## W2B (space group I4/mcm, No. 140), +1.5% biaxial strain in the (110) plane
DFT-r2SCAN results
strain normal to the (110) plane: -1.119 %

## SnSi2 (space group I4_1/amd, No. 141), -0.8% biaxial strain in the (110) plane
DFT-r2SCAN results
strain normal to the (110) plane: 0.637 %

## HgPbSe2 (space group P-4m2, No. 115), +3% biaxial strain in the (110) plane
DFT-HSE06 results
strain normal to the (110) plane: -5.298 %

## infinite-layer CaCuO2, -0.8% biaxial strain in the (110) plane
DFT-r2SCAN results
strain normal to the (110) plane: 0.325 %

## BaAuIn3 (space group I4mm, No. 107), +2% biaxial strain in the (110) plane
DFT-r2SCAN results
strain normal to the (110) plane: -1.830 %

## Ge3Si5 (space group P-4m2, No. 115), +2.4% biaxial strain in the (110) plane
DFT-PBEsol results
strain normal to the (110) plane: -1.864 %

## Pt2Pd3 (space group I4/mmm, No. 139), +0.5% biaxial strain in the (110) plane
DFT-r2SCAN results
strain normal to the (110) plane: -0.751 %

## stannite Cu2HgGeS4 (space group I-42m), +0.5% biaxial strain in the (110) plane
DFT-r2SCAN results
strain normal to the (110) plane: -0.400 %

## MoSi2-type Ti2Pd (space group I4/mmm, No. 139), -1.5% biaxial strain in the (110) plane
DFT-r2SCAN results
strain normal to the (110) plane: 1.376 %

## Al5P2As3 (space group I-4m2), +2% biaxial strain in the (110) plane
DFT-r2SCAN results
strain normal to the (110) plane: -1.958 %

## Nb2Co (space group I4/mcm, No. 140), -3% biaxial strain in the (110) plane
DFT-r2SCAN results
strain normal to the (110) plane: 3.793 %

## RuSn2 (space group I4/mcm, No. 140), -1% biaxial strain in the (110) plane
DFT-r2SCAN results
strain normal to the (110) plane: 0.740 %

## low cristobalite (SiO2), -1% biaxial strain in the (110) plane
DFT-HSE06 results
strain normal to the (110) plane: -0.083 %

## C38-type MnAlGe, -1% biaxial strain in the (110) plane
DFT-r2SCAN results
strain normal to the (110) plane: 0.441 %

## LaPdZnGe2 (space group I-4m2, No. 119), +2% biaxial strain in the (110) plane
DFT-r2SCAN results
strain normal to the (110) plane: -1.725 %

## Mg2CdZnTe4 (space group P-4m2, No. 115), +2% biaxial strain in the (110) plane
DFT-r2SCAN results
strain normal to the (110) plane: -2.630 %

## NbIrCo2 (space group P4/mmm, No. 123), -0.8% biaxial strain in the (110) plane
DFT-r2SCAN results
strain normal to the (110) plane: 0.507 %

## D022 VAl3 (space group I4/mmm, No. 139), +0.5% biaxial strain in the (110) plane
DFT-r2SCAN results
strain normal to the (110) plane: -0.116 %

## AgCu2SbTe4 (space group I-42m), -0.75% biaxial strain in the (110) plane
DFT-r2SCAN results
strain normal to the (110) plane: 0.672 %

## rutile GeO2 (space group P42/mnm), -2.25% biaxial strain in the (110) plane
DFT-r2SCAN results
strain normal to the (110) plane: 0.791 %

## Rb2HgO2 (space group I4/mmm, No. 139), -3% biaxial strain in the (110) plane
DFT-PBEsol results
strain normal to the (110) plane: 1.999 %

## Ge2Si (space group I4_1/amd, No. 141), -1% biaxial strain in the (110) plane
DFT-r2SCAN results
strain normal to the (110) plane: 0.706 %

## Cu4ZrS4 (space group I-42m), +0.8% biaxial strain in the (110) plane
DFT-r2SCAN results
strain normal to the (110) plane: -0.603 %

## SrAl2Te4 (space group P4/nbm), -2% biaxial strain in the (110) plane
DFT-r2SCAN results
strain normal to the (110) plane: 1.251 %

## In2Al2PAs3 (space group P-4m2), -1% biaxial strain in the (110) plane
DFT-HSE06 results
strain normal to the (110) plane: 0.995 %

## LaAg2Al2 (space group I4/mmm, No. 139), +0.75% biaxial strain in the (110) plane
DFT-r2SCAN results
strain normal to the (110) plane: -0.819 %

## VSb2 (space group I4/mcm, No. 140), -1% biaxial strain in the (110) plane
DFT-r2SCAN results
strain normal to the (110) plane: 0.547 %

## Mo2IrSi3 (space group P4/mmm, No. 123), +1% biaxial strain in the (110) plane
DFT-r2SCAN results
strain normal to the (110) plane: -1.084 %

## LuMgNO (space group P4/mmm), +3% biaxial strain in the (110) plane
DFT-r2SCAN results
strain normal to the (110) plane: -1.464 %

## γ-TiCu (space group P4/nmm), -1.5% biaxial strain in the (110) plane
DFT-r2SCAN results
strain normal to the (110) plane: 1.020 %

## Rh2ZnIn (space group P4/mmm), -2% biaxial strain in the (110) plane
DFT-r2SCAN results
strain normal to the (110) plane: 1.615 %

## Mn3FeNi2 (space group P4/mmm, No. 123), +1.5% biaxial strain in the (110) plane
DFT-r2SCAN results
strain normal to the (110) plane: 1.373 %